CuAu-ordered GaP0.5As0.5 in P-4m2, tetragonal, -1% equibiaxial strain in (001)
functional: PET-OMAD-S (machine-learned potential)
energy relative to the unstrained cell: 1.481 meV/atom
mean in-plane stress, positive in tension: -1.123 GPa

AuGa2 in Fm-3m, cubic
functional: r2SCAN
lowest optical phonon at the zone centre (negative if imaginary): 137.6 cm⁻¹

TiAgAl2 in I-4m2, tetragonal
functional: r2SCAN
lowest optical phonon at the zone centre (negative if imaginary): 156.5 cm⁻¹

GaBAs2 in R3m, rhombohedral
functional: PBEsol
volume: 18.0 Å³ per atom